{"compound": "tetragonal Sr2TiNbO6", "space_group": "P4/mmm", "system": "using the Sr2ZrNbO6 cell parameters", "method": "PBEsol", "remark": "doubtful: the k-mesh, or the interpolation on it, may be too coarse", "density of electronic states g(E) within roughly 0.2 eV on either side of the Fermi level [states/eV per atom]": 0.235}